PBEsol run on MnNiTaTi (#216), at the lattice parameters of TiTaMnIr finished: magnetic moment per atom = 0.00 μB per atom
PBEsol run on Ga3GdO6 (#146), uniaxially strained by -1.2% along [0001] finished: magnetic moment per atom = 0.70 μB per atom
PBEsol run on L12 Ni3Pt, under biaxial strain of +0.5% in the (001) plane finished: magnetic moment per atom = 0.60 μB per atom [expt.: unstrained Ni3Pt (Cu3Au type, Pm-3m): saturation moment per atom = 0.415 μB (0 K, ordered state)]
PBEsol run on ordered Cu2FeSi0.5Ge0.5S4 (#6) finished: magnetic moment per atom = 0.50 μB per atom
r²SCAN+rVV10 run on γ-nickel(II) orthosilicate, under biaxial strain of +1.6% in the (110) plane finished: magnetic moment per atom = 0.57 μB per atom
vdW-DF-cx run on Fe2GaMn (#225) (remark: not the ground state) finished: magnetic moment per atom = 0.51 μB per atom
LDA+SOC run on F6IrSr (#148) finished: magnetic moment per atom = 0.05 μB per atom
PBEsol run on AgCuF8Sr2 (#69) (remark: doubtful: two programs disagree under PBEsol) finished: magnetic moment per atom = 0.17 μB per atom
r2SCAN run on ilmenite-type MgMnO3 (remark: not the ground state) finished: magnetic moment per atom = 0.60 μB per atom
HLE17 run on Cd2MnS3 (#186) (remark: not the ground state) finished: magnetic moment per atom = 0.83 μB per atom
r2SCAN run on C2InMn2 (#65) (remark: not the ground state) finished: magnetic moment per atom = 1.45 μB per atom
vdW-DF-cx run on IrMnNbRu (#216), under biaxial strain of +1% in the (111) plane finished: magnetic moment per atom = 1.20 μB per atom